Calculated properties

With HSE, we obtain for Li2MgHgAs2 [P-4m2] a calculated smallest direct gap of 0.793 eV.

Calculations on Hf2Cr3Pt [R-3m] with PET-OMat-S (machine-learned potential) yield a shear modulus (Hill average) of 76.11 GPa, a Young's modulus (Hill average) of 199.4 GPa, an elastic constant C11 of 272.5 GPa, an elastic constant C12 of 147.9 GPa, an elastic constant C13 of 111.8 GPa and an elastic constant C33 of 289.9 GPa.

With HSE06+D3(BJ), we obtain for In2Ga2TeSeS2 [Cm] a mean electron effective mass of 0.20 m_e.

Calculations on Cd3SnS4 [I-42m] (on the lattice of Cd3SnSe4) with GGA-PBEsol (remark: without LO-TO splitting) yield a highest zone-center phonon frequency of 229 cm-1.

Calculations on LiCuS [P63/mmc] with GGA-PBEsol yield a formation energy of -0.73 eV/atom.

With GGA-PBEsol, we obtain for In2AlAs2N [Imm2] a lowest optical phonon at the zone centre (negative if imaginary) of 42.46 cm⁻¹.

With GGA-PBEsol, we obtain for PbSnSSe [R-3m] a shear modulus (Hill average) of 32.18 GPa, a Young's modulus (Hill average) of 81.29 GPa, an elastic constant C11 of 97.71 GPa, an elastic constant C12 of 29.21 GPa, an elastic constant C13 of 44.48 GPa and an elastic constant C33 of 82.69 GPa.

With r2SCAN+rVV10, we obtain for Cu2HgSnSe2Te2 [Fmm2] a volume of 27.0 Å³/atom.

Calculations on Mg3ZnCd [Imm2] (at 1 GPa) with GGA-PBEsol (remark: without LO-TO splitting) yield a highest zone-center phonon frequency of 286 cm-1.

With DFT-LDA, we obtain for BaSrAlTaO6 [F-43m] (remark: doubtful: the cell and its end members may not have kept one structure) an energy of mixing from Sr2AlTaO6 and Ba2AlTaO6 in the Fm-3m structure of 8.631 meV/atom.

Calculations on MgZrZn2 [P4/mmm] with GGA-PBEsol yield a formation energy of -0.20 eV/atom.

With r²SCAN, we obtain for VPd2Cu [P4/mmm] (remark: without LO-TO splitting) a highest zone-center phonon frequency of 265 cm-1.

With HSE, we obtain for IrRu [Pm-3m] a calculated band gap of 0.00 eV.

Calculations on Ti2As3S [P4mm] with r²SCAN yield a volume of 16.8 Å³/atom.

With HSE, we obtain for CaGaPO [P3m1] a calculated smallest direct gap of 3.277 eV.

With HSE, we obtain for Zr3Sn [P63/mmc] a calculated band gap of 0.00 eV. In the lab, Zr3Sn (A15, Pm-3n) shows a band gap of 0 eV (a metal, no gap).

Calculations on GeAs2S4 [R-3m] with DD-RSH-CAM yield a calculated band gap of 0.92 eV.

With r²SCAN, we obtain for LiIrTe2 [P-3m1] a volume of 22.0 Å³/atom.

Calculations on MgZn2In2Se6 [P1] (+1% isotropic strain within the (100) plane) with GGA-PBEsol yield a volume of 26.1 Å³/atom.

Calculations on SrS2 [I4/mcm] with DFT-LDA yield a volume of 22.4 Å³/atom.

With HSE03, we obtain for MoNiAl2 [Fm-3m] (+2% biaxial strain in the (001) plane) a calculated band gap of 0.00 eV.

With GGA-PBEsol, we obtain for NiCuAg3 [Cm] a formation energy of 0.16 eV/atom.

Calculations on BaCuGe [P63/mmc] with r²SCAN yield a resistivity from phonons at 300 K (in the basal plane) of 22.43 μΩ cm, a resistivity from phonons at 300 K (along c) of 114.9 μΩ cm, an electron-phonon coupling constant λ of 0.450 and an electrons' mean free path at 300 K of 5.052 nm.

Calculations on BeGePAs [Cc] with GGA-PBEsol yield a mean electron effective mass of 0.31 m_e.

Calculations on CaMg2Sb2 [P-3m1] (4 GPa) with PET-OMAD-S (machine-learned potential) yield a bulk modulus of 57 GPa.

With GGA-PBEsol, we obtain for vacancy-ordered double perovskite Cs2ZrBr6 [Fm-3m] a volume of 35.0 Å³/atom.

Calculations on ordered HfSi0.75Ge0.25 [Pm] (in the unit cell of Pt4Si3Ge) with HSE yield a density of states within about 0.2 eV of the Fermi level of 0.205 states/eV per atom.

With DFT-LDA, we obtain for CsKMgSe2 [I-4m2] a lowest optical phonon at the zone centre (negative if imaginary) of 37.62 cm⁻¹.

Calculations on Ag3BiSe4 [P-43m] with SevenNet-l3i5 (machine-learned potential) yield a shear modulus (Hill average) of 6.95 GPa, a Young's modulus (Hill average) of 19.69 GPa, an elastic constant C11 of 45.46 GPa, an elastic constant C12 of 36.38 GPa, an elastic constant C44 of 9.24 GPa and a Poisson's ratio (Hill average) of 0.417.

With HSE, we obtain for ordered Cs0.25Li0.75Cl [Cmmm] a formation energy of -1.77 eV/atom.

Calculations on TaNbV2O10 [Amm2] with HISS yield a calculated band gap of 3.73 eV.

Calculations on ThTlInF6 [P-6] with SCAN+rVV10 (remark: doubtful: the cell and its end members may not have kept one structure) yield an energy of mixing from ThTl2F6 and ThIn2F6 in the P-62m structure of -0.384 meV/atom.